Computed values

monoclinic RbGaBP2O8(OH) in P21/c, no. 14 | r2SCAN meta-GGA | electron effective mass at 3° from the normal to the ab plane 0.49 mₑ | electron effective mass along a direction 3° from [100] 0.53 mₑ | electron effective mass along b 0.59 mₑ